Computed values

1. amorphous InGaZnO4 (a-InGaZnO4), O atom (bonded to 2 In, 1 Ga and 1 Zn; 3.39 Å from the defect) at interstitial H (charge +1; as a hydroxyl; nearest metals In at 2.5 Å, In at 2.7 Å, In at 2.7 Å, Ga at 2.7 Å and Ga at 2.8 Å): LAK on r2SCAN geometries (remark: such values missed their lab check; a learned potential made the glass) ¹⁷O quadrupole coupling C_Q (eQV_zz/h) 1.59 MHz